DFT results

compound & space group & case & theory & remark & theoretical VBM–CBM gap [eV] & lab value \\
\hline
TaTiZnSi & Fmmm, No. 69 & - & r2SCAN meta-GGA & - & 0.0 & - \\
cadmium germanium phosphide chalcopyrite & - & - & HSE06@PBE & - & 1.6 & band gap 1.8 eV \\
ScSbSeTe$_2$ & R3m, No. 160 & freestanding sheet, 2-layer-thick film & optB88-vdW & doubtful: so small a gap may close between the k-points & 0.1 & - \\
sodium antimonite (NaSbO$_2$) & C2/c, No. 15 & (001) slab, thickness t = 8.7 Å & DFT-LDA & - & 1.6 & - \\